Simulation summary

At the r²SCAN+rVV10 level, NdSnSb3 (C2/m) (remark: 4f moments left out) shows a magnetic moment per atom of 0.00 μ_B/atom. According to HSE06, Na2GeO3 (Cmc21) has a calculated lowest direct bandgap of 5.16 eV. According to PET-OMat, anharmonic (SCPH), static frequency at 300 K (on a structure that the potential relaxed and DFT didn't), Tl2MnF6 (F-43m) (temperature: 300) has a static frequency of the lowest Γ-point optical phonon at 300 K from SCPH with a machine-learned potential of 51 cm⁻¹. According to r2SCAN, Na7CuF9 (R3m) has a density of 3.11 g/cm³, an energy relative to competing phases of 31 meV atom⁻¹ and an energy of cohesion of 3.88 eV/atom. According to r2SCAN, RbYP2O6 (P-31c) has a magnetic moment per atom of 0.00 μ_B/atom. At the r2SCAN level, HgZnS2 (I-42d) shows a density of 6.10 g/cm³, an energy relative to competing phases of 22 meV atom⁻¹ and an energy of cohesion of 2.53 eV/atom. At the r2SCAN level, SrAcVTcO6 (C2/m) shows a maximum local magnetic moment of 1.54 μ_B, a magnetization of 0.00 T and an energy of the lowest non-ferromagnetic order relative to the ferromagnetic state of -162 meV per magnetic atom. At the r²SCAN+U+rVV10 level, manganese oxyhydroxide (Cc) shows a magnetic moment per atom of 0.00 μ_B/atom. At the r2SCAN level, Lu2YZrN4 (P4/mmm) shows a volume of 13.2 Å3/atom. According to r2SCAN, MnRuAs (Pnma) has a calculated band gap of 0.00 eV. According to r2SCAN, zirconium digermanide (Cmcm) has a density of 7.17 g/cm³, an energy relative to competing phases of -43 meV atom⁻¹, an energy of cohesion of 5.11 eV/atom and a DOS(EF) of 0.26 per eV per atom. At the PBE level, strontium metatantalate (Pbam) shows a density of 7.31 g/cm³, an energy relative to competing phases of 23 meV atom⁻¹ and an energy of cohesion of 7.07 eV/atom. At the r2SCAN level, Na5Bi2 (R-3m) shows an E_f of -0.41 eV/atom. According to r²SCAN+rVV10, LiSnTeI (P4/nmm) has a volume of 30.1 Å3/atom. According to r2SCAN, Cr3IrO8 (Cmmm) has a calculated band gap of 0.00 eV. According to PBE, KNb4O5F (P4/mmm) has a density of 5.71 g/cm³, an energy relative to competing phases of -22 meV atom⁻¹, an energy of cohesion of 6.47 eV/atom and a DOS(EF) of 0.21 per eV per atom. According to r²SCAN+rVV10, Ba2Ir (P-3m1) has a volume of 42.3 Å3/atom. At the G0W0 with the Bethe-Salpeter equation (from r²SCAN) level, calcite-type AlBO3 (R-3c) (remark: estimated for the indirect exciton, with the direct one at 8.27 eV) shows a calculated G0W0+BSE optical gap of 8.14 eV. At the r2SCAN level, BaTiTeO6 (P312) shows a magnetic moment per atom of 0.00 μ_B/atom. According to PBE, Y2Fe3Ir (P63/mmc) has an E_f of -0.31 eV/atom. At the r²SCANh level, aluminum nitride shows a calculated band gap of 5.67 eV. Experiment gives AlN (P63mc) a band gap of 6.0 eV (hexagonal). According to r²SCAN+rVV10, Zr2ZnN (P63/mmc) has a calculated band gap of 0.00 eV. At the PBE level, silver(III) oxide (Fdd2) shows an E_f of 0.03 eV/atom. As measured, Ag2O3 (Fdd2) has a formation enthalpy of 33.9 kJ/mol (298 K). According to HSE06, CsK2AgO2 (I4/mmm) has a magnetic moment per atom of 0.00 μ_B/atom. At the r2SCAN level, NaAuTaTe3 (P21/m) shows a maximum local magnetic moment of 0.45 μ_B, a magnetization of 0.00 T, a magnitude of the spin polarization at the Fermi level of 0.0 % and an energy of the lowest non-ferromagnetic order relative to the ferromagnetic state of -14 meV per magnetic atom. According to PBE, Ca5La2C (P63/mmc) has a volume of 36.4 Å3/atom. At the r²SCAN+rVV10 level, Rb2PdPb5 (Cmcm) shows a density of 6.90 g/cm³, an energy relative to competing phases of 45 meV atom⁻¹, an energy of cohesion of 2.93 eV/atom and a DOS(EF) of 0.40 per eV per atom. According to r2SCAN, MgAg3Al2 (Immm) has a compression modulus of 95 GPa. At the r2SCAN level, Sr3Pt18Au4 (R-3m) shows a volume of 18.5 Å3/atom. At the r²SCAN+rVV10 level, RbTbS2 (I4/mcm) (remark: 4f levels left out) shows a calculated band gap of 2.86 eV. At the PBE level, 2H-cuprous ferrite (P63/mmc) shows a density of 5.41 g/cm³, an energy relative to competing phases of 43 meV atom⁻¹ and an energy of cohesion of 4.57 eV/atom. In the lab, CuFeO2 (delafossite, R-3m) shows a density of 5.41 g/cm³ (natural mineral). According to r2SCAN, GdHg (Pm-3m) has an E_f of -0.55 eV/atom.